{"compound": "monoclinic CdZn2Te3", "space_group": "Cm", "system": "ordered Cm structure with 50% unlike-atom pairs", "method": "HSE06@PBE", "theoretical band gap [eV]": 1.64}
{"compound": "monoclinic Ga3Al3NAs5", "space_group": "Pm", "system": "-2.4% axial strain in the [001] direction", "method": "GFN1-xTB (tight binding)", "volume [Å³ per atom]": 20.4}
{"compound": "orthorhombic TaNiSi2", "space_group": "Pmm2", "method": "PBEsol", "volume [Å³ per atom]": 13.6}
{"compound": "orthorhombic InAu3Se2", "space_group": "Pmmm", "method": "r2SCAN", "remark": "doubtful: it includes the strain energy of another functional's geometry", "formation energy [eV per atom]": 0.28}
{"compound": "Sc3LuN", "space_group": "Pm-3m", "method": "WC", "density of states within about 0.2 eV of the Fermi level [states/eV per atom]": 1.564}
{"compound": "orthorhombic HfWO5", "space_group": "Pmn21", "method": "PBE", "electron effective mass [electron masses]": 0.76}
{"compound": "tetragonal YNi2B2C", "space_group": "I4/mmm", "method": "PBEsol", "density of states within about 0.2 eV of the Fermi level [states/eV per atom]": 0.501}
{"compound": "hexagonal Na6CTe", "space_group": "P-6m2", "method": "PET-OMat-S (machine-learned potential)", "volume [Å³ per atom]": 26.0}
{"compound": "Mn2SeTe", "space_group": "P-6m2", "system": "-3.6% uniaxial strain along [0001], other dimensions held", "method": "PBEsol", "mean Fermi velocity [10⁵ m/s]": 3.016, "largest spin moment on one atom [μB]": 3.530, "energy relative to the unstrained cell [meV/atom]": 8.961, "uniaxial stress, positive in tension [GPa]": -3.399}
{"compound": "Al4SbAs3", "space_group": "P-43m", "method": "SCAN", "theoretical band gap [eV]": 1.01}
{"compound": "monoclinic HfZrTiSiO8", "space_group": "P2", "system": "+2% biaxial strain parallel to (100)", "method": "r2SCAN", "longest distance from O to its first shell of neighbours [Å]": 2.370, "strain normal to the (100) plane [%]": -2.282}
{"compound": "cubic Ag3Ni", "space_group": "Pm-3m", "method": "SevenNet-0 (machine-learned potential)", "volume [Å³ per atom]": 16.2}
{"compound": "tetragonal InGa3Al2N6", "space_group": "P-4m2", "system": "-1.5% biaxial strain parallel to (110)", "method": "PET-OMat-S (machine-learned potential)", "lowest optical phonon at the zone centre (negative if imaginary) [cm⁻¹]": 93.52}
{"compound": "La2ScInO6", "space_group": "P21/c", "method": "HSEsol", "theoretical smallest direct gap [eV]": 6.059}
{"compound": "orthorhombic NiCu3Al4", "space_group": "Pmmm", "method": "PBE", "theoretical band gap [eV]": 0.00}
{"compound": "trigonal BaAlSiH", "space_group": "P3m1", "system": "-0.8% biaxial strain parallel to (0001)", "method": "PBEsol", "strain normal to the (0001) plane [%]": 0.685}
{"compound": "monoclinic WGeTi", "space_group": "C2/m", "method": "r2SCAN", "density [g/cm³]": 10.39, "mean distance to the nearest neighbour [Å]": 2.556, "lattice constant a [Å]": 11.83, "lattice constant b [Å]": 3.388, "lattice constant c [Å]": 5.396, "β of the conventional cell [°]": 115.8}
{"compound": "rhombohedral Zr3MnFe8", "space_group": "R3m", "method": "PBE", "largest spin moment on one atom [μB]": 3.430}
{"compound": "Zn2HfZrO6", "space_group": "P4/mmm", "method": "PBE", "remark": "without LO-TO splitting", "highest zone-center phonon [cm⁻¹]": 780}
{"compound": "SnSiO4", "space_group": "C2221", "system": "on the lattice of GeSiO4", "method": "PBE", "shear modulus (Hill average) [GPa]": 15.00, "Young's modulus (Hill average) [GPa]": 35.98}
{"compound": "tetragonal MgSnO2", "space_group": "P4mm", "system": "pressure: 2 GPa", "method": "PBE+D3(BJ)", "elastic constant C11 [GPa]": 106.3, "elastic constant C12 [GPa]": 90.00, "elastic constant C13 [GPa]": 20.54, "elastic constant C33 [GPa]": 35.33, "elastic constant C44 [GPa]": -5.32}
{"compound": "ScGe2SbS5", "system": "nanosheet, uniaxial strain ε_xx = -1%, x ∥ shortest lattice vector", "method": "PBE", "mean distance to the nearest neighbour [Å]": 2.558, "height between the outermost atoms [Å]": 12.49, "shortest distance from Ge to its first shell of neighbours [Å]": 2.533, "longest distance from Ge to its first shell of neighbours [Å]": 2.915, "transverse strain in the plane [%]": 1.605}
{"compound": "Mo2ReS6", "system": "nanosheet", "method": "PBEsol", "work function [eV]": 4.24}
{"compound": "trigonal ordered Ta0.5Nb0.5Co2", "space_group": "P-3m1", "system": "-1% biaxial strain parallel to (0001)", "method": "PBE", "lattice constant a [Å]": 4.719, "lattice constant c [Å]": 7.789, "density [g/cm³]": 11.27, "mean distance to the nearest neighbour [Å]": 2.488, "shortest distance from Co to its first shell of neighbours [Å]": 2.339, "longest distance from Co to its first shell of neighbours [Å]": 2.391}